According to r²SCAN, Ti7TcO16 (No. 15) has a volume of 11.5 Å³/atom.